Calculated properties

Calculations on orthorhombic VW₄Mo₄ in Fmmm with r2SCAN meta-GGA yield a density of states at the Fermi level of 0.39 per eV per atom.
With r2SCAN meta-GGA, we obtain for tetragonal Y₂Ni₄ZnP₃ in P4̄m2 a L* value of 71, a color coordinate a* of 3, a b* of 0.00 and a C* of 3.